Simulation summary

HSE06 gives the complex formed by carbon on the oxygen site and lanthanum on the hafnium site in monoclinic HfO2 (charge +2, spin 1/2, on the O site with 3 Hf at a mean 2.08 Å, about C1 symmetry, nucleus: Hf with 7 O at 2.04 to 2.26 Å and 1 C at 2.47 Å, 2.47 Å from the atom with the most spin) a spin-up minus spin-down electron count in the atom's Voronoi cell of 0.033 electrons and a Nd↑ − Nd↓ in the atom's PAW sphere of 0.027 electrons.
HSE06 gives gold on the silicon site in 4H-SiC (4H polytype, charge -2, spin 1/2, on the hexagonal site of Si, about Cs symmetry, nucleus: Au with 4 C at 2.14 to 2.17 Å, part of the defect and with the most spin) a spin-up minus spin-down electron count in the atom's Voronoi cell of 0.249 electrons, an integrated s spin density inside the atomic PAW sphere of -0.005 electrons, a PAW-sphere p spin population of the atom of 0.075 electrons and a Nd↑ − Nd↓ in the atom's PAW sphere of 0.154 electrons.